Calculated properties

At the revPBE+D3 level, Ga4N3As (Pmm2) shows a calculated band gap of 0.00 eV. At the SCAN level, a film, in (001) orientation, of silver chloride (AgCl) (thickness: approx. 11 Å) shows an ionization energy of 5.81 eV. According to PBE+SOC, Sb (C2/m, monoclinic) (-1% biaxial strain in the (10-10) plane) (remark: doubtful) has a density of states within about 0.4 eV of the Fermi level of 0.169 states/eV per atom. According to GGA-PBE, SnSi4CGe4 (Imm2) has a lowest optical phonon at the zone centre (negative if imaginary) of 46.66 cm⁻¹. According to GGA-PBEsol, tungsten molybdenum silicide (W<sub>2</sub>MoSi<sub>6</sub>) (C222, orthorhombic) has a lattice constant a of 4.579 Å, a lattice constant b of 7.939 Å and a lattice constant c of 6.601 Å. At the GGA-PBE level, TaVH (Fdd2) shows a calculated band gap of 0.00 eV. According to PET-OMat-S (machine-learned potential), RbBSe<sub>3</sub> (0 0 1) (P2<sub>1</sub>/c, monoclinic) (5.9-Å-thick slab) has a surface energy of 0.15 J/m2. According to GGA-PBE, α-MoSi<sub>2</sub> has a density of states within about 0.4 eV of the Fermi level of 0.126 states/eV per atom.